Computed values

Pb substituting for Ag (next to 10 Ag and 2 Sn) in Ag8Sn [I4/mmm] (1 in 24) was studied in LDA (remark: doubtful: it includes the strain energy of another functional's geometry), where its substitution energy equals 0.70 eV.

Within r²SCAN, a neutral Pd antisite on the Pt site (Pd_Pt) in PdPtRuTa [Pmmm, no. 47] (supercell size: 32 atoms) is found to have a density of states within about 0.4 eV of the Fermi level of 0.561 states/eV per atom.

In substituting for Mg (In_Mg) in Ag4Al2Mg [R-3m, no. 166] (site fraction 1/4) was studied in HSE06, where its substitution energy equals 0.81 eV.

The (110) surface of Ba4P2O [Cmce] (16.2 Å film) was studied in r²SCAN, where its surface energy equals 0.59 J/m2.

A neutral Ge monovacancy (V_Ge) (5-fold site) in Ge3N8Zr3 [Imm2, no. 44] (supercell size: 28 atoms) was studied in HSE06, where its computed widest gap near the Fermi level equals 2.090 eV and its computed gap between filled and empty levels equals 2.090 eV.

AlLi5S4 [P2_1/m, no. 11] was studied in DD-RSH-CAM, where its computed widest gap near the Fermi level equals 5.606 eV and its computed gap between filled and empty levels equals 5.606 eV.

Within HSE06, Zn substituting for Cu (Zn_Cu) in Cu2LuO4 [I4_1/a, no. 88] (site fraction 1/8) is found to have a density of states within about 0.4 eV of the Fermi level of 0.000 states/eV per atom, a net spin moment of the cell of 3 μB and a largest spin moment on one atom of 0.710 μB.

BaCuSe2 [P4/nmm, no. 129] was studied in MS1 (remark: doubtful: it includes the strain energy of another functional's geometry), where its energy of formation equals -1.18 eV/atom.

Within TM, an AlH6LiRb2(1 1 0) slab [Fm-3m, no. 225] (5.6 Å thick film) (remark: doubtful: it includes the strain energy of another functional's geometry) is found to have a surface energy of 0.45 J/m2.

Within PBEsol, a Ga3PSb2(11-20) slab [P3m1, no. 156] (4.2 Å thick film) is found to have a surface energy of 0.45 J/m2.

A neutral Br monovacancy (V_Br) in a sheet of BrH2Lu (supercell size: 32 atoms) was studied in HSE06, where its ionization energy equals 4.37 eV.

Within r²SCAN, As8Ga6In3Te [Cm, no. 8] (near configuration) is found to have a shortest distance between the two Te atoms of 4.124 Å.

Within r²SCAN+D4+SOC, P substituting for As (P_As) (site 2 of 2) in As4In7Sb3 [R3, no. 146] (site fraction 1/8) (remark: doubtful: it includes the strain energy of another functional's geometry) is found to have a substitution energy of 0.09 eV.

Within HSE06, an AlFe3Ge(10-11) slab [R-3m, no. 166] (16.8 Å thick film) is found to have a density of states within about 0.2 eV of the Fermi level of 0.333 states/eV per atom, a spin polarisation near the Fermi level of -9.62 % and a largest spin moment on one atom of 2.874 μB.

A sheet of GeS [P63mc] (1 layer) was studied in rev-vdW-DF2, where its energy of formation equals -0.23 eV/atom.

Within PET-MAD-S 1.6 (machine-learned potential), a corundum-type O3Ti2(11-20) slab [R-3c, no. 167] (10.1 Å thick film) is found to have a surface energy of 1.55 J/m2.